Calculated properties

compound, space group, method, remark, bulk-to-shear modulus ratio, P-wave velocity V_P [km s⁻¹], shear sound velocity [km s⁻¹], mean sound speed [km s⁻¹], T_D [K], glass limit of κ_lat [W/(m K)]
orthorhombic HfNbAs, Pnma, r2SCAN, "metallic, and in good metals electrons carry most of the heat", 1.85, 5.26, 2.94, 3.28, 373, 0.91
Sc4Co3Zn, P4/mmm, r2SCAN, "metallic, and in good metals electrons carry most of the heat", 1.52, 5.52, 3.27, 3.62, 424, 1.0
orthorhombic lithium hydroxychloride, Pnma, r2SCAN, -, 2.36, 4.97, 2.59, 2.89, 352, 0.94
Sm2SnS5, Pbam, r2SCAN, -, 1.83, 5.03, 2.83, 3.15, 336, 0.77
hexagonal MnRhP, P-62m, r2SCAN, "metallic, and in good metals electrons carry most of the heat", 2.20, 5.93, 3.16, 3.53, 441, 1.2
monoclinic Ba3Sr3Ca8, C2/m, r2SCAN, "metallic, and in good metals electrons carry most of the heat", 1.83, 3.13, 1.76, 1.96, 157, 0.27
monoclinic Pd8As2Te, C2/m, r2SCAN, "metallic, and in good metals electrons carry most of the heat", 4.63, 4.07, 1.66, 1.88, 222, 0.64
hexagonal TbAgPb, P63mc, r2SCAN, "metallic, and in good metals electrons carry most of the heat", 1.85, 3.41, 1.91, 2.13, 218, 0.47
AgCoF3, P-1, r2SCAN+U, -, 7.60, 4.13, 1.38, 1.57, 195, 0.66
tetragonal La4GeAs2, I-42d, r2SCAN+rVV10, "metallic, and in good metals electrons carry most of the heat", 2.09, 3.97, 2.15, 2.40, 235, 0.50
cubic Na4Al3Si3O12Br, P-43n, r2SCAN, -, 1.95, 6.37, 3.51, 3.92, 468, 1.2
cubic TaMnRuAl, F-43m, r2SCAN, "metallic, and in good metals electrons carry most of the heat", 1.87, 5.87, 3.28, 3.65, 450, 1.2
tetragonal NbNi4P2, P42/mnm, r2SCAN, "metallic, and in good metals electrons carry most of the heat", 2.47, 6.66, 3.42, 3.83, 504, 1.5
tetragonal BaLa2Zn3, P4/mmm, r2SCAN, "metallic, and in good metals electrons carry most of the heat", 1.69, 3.43, 1.97, 2.19, 213, 0.44
tetragonal V4Mo3Ru, P4/mmm, r2SCAN, "metallic, and in good metals electrons carry most of the heat", 2.47, 6.61, 3.39, 3.80, 469, 1.3
cubic BiRhSe, P213, r2SCAN, -, 1.78, 4.38, 2.48, 2.76, 296, 0.68
orthorhombic Sc4ZrAl, Cmmm, r2SCAN, "metallic, and in good metals electrons carry most of the heat", 1.70, 5.71, 3.27, 3.64, 383, 0.86
NASICON-type NTP, -, r2SCAN, -, 1.93, 8.27, 4.58, 5.10, 650, 1.8
Y3Ni4Cu2, C2/m, r2SCAN, "metallic, and in good metals electrons carry most of the heat", 3.08, 4.73, 2.25, 2.53, 293, 0.78
tetragonal YPd9Ga2, P4/mmm, r2SCAN, "metallic, and in good metals electrons carry most of the heat", 3.44, 4.58, 2.09, 2.36, 282, 0.78
Sr2Zn6Ge3, P-62m, r2SCAN, "metallic, and in good metals electrons carry most of the heat", 1.43, 4.52, 2.72, 3.01, 331, 0.76
tetragonal TaCo2Rh, P4/mmm, r2SCAN, "metallic, and in good metals electrons carry most of the heat", 2.14, 5.34, 2.86, 3.20, 405, 1.1
tetragonal Sr2Rh4ZnSn3, P-4m2, r2SCAN, "metallic, and in good metals electrons carry most of the heat", 3.30, 4.24, 1.97, 2.22, 238, 0.59
orthorhombic ordered SnTe0.5Se1.5, Pmn21, r2SCAN+rVV10, -, 1.65, 3.05, 1.77, 1.96, 193, 0.40
Ba2Tb2Cu2Ti2O11, P4/mmm, r2SCAN, -, 1.76, 6.06, 3.45, 3.83, 493, 1.3
CaMgNi4, F-43m, r2SCAN, "metallic, and in good metals electrons carry most of the heat", 2.09, 5.68, 3.07, 3.43, 424, 1.1
La8IrIn3, P63mc, r2SCAN, "metallic, and in good metals electrons carry most of the heat", 2.26, 3.00, 1.58, 1.77, 166, 0.34
tetragonal indium sulphide, I41/amd, r2SCAN, -, 2.56, 4.39, 2.23, 2.50, 257, 0.59
CdGaIO6, P-31c, r2SCAN, -, 2.37, 5.71, 2.96, 3.32, 430, 1.2
orthorhombic ZrBi2, Pnnm, r2SCAN+rVV10, "metallic, and in good metals electrons carry most of the heat", 1.76, 3.61, 2.05, 2.28, 227, 0.48
MoOCl3, P21/c, r2SCAN+U+rVV10, -, 2.07, 2.77, 1.50, 1.68, 176, 0.40
La2Ni2Ga, C2/c, r2SCAN, "metallic, and in good metals electrons carry most of the heat", 2.86, 3.86, 1.88, 2.11, 230, 0.57